First-principles data

ScTe (P4/nmm) / DFT-HSE06 / density of states within about 0.4 eV of the Fermi level: 0.513 states/eV per atom
SrRhCoSi2 (I-4m2), neutral Rh-on-Co antisite defect, simulation box of 25 atoms / DFT-r2SCAN / density of states within about 0.4 eV of the Fermi level: 0.361 states/eV per atom